Crystal, Case, Theory, Reacting Ru···O separation at the transition state [Å], Reacting Ru···C separation at the transition state [Å]
clean TiN(100) surface, "reaction [C6H6O3P]* + Ru(tmm)(CO)3 → [C6H6O3P]Ru(tmm)(CO)2* + CO (Ru(tmm)(CO)3 = tricarbonyl(trimethylenemethane)ruthenium) at a full inhibitor layer of phenylphosphonic acid (bound by PhPO3H2 → PC6H6O3* + ½ H2; 4.5 per nm²), less one molecule per cell,, 1.78 nm² periodic slab model", r²SCAN+rVV10, 2.61, 2.66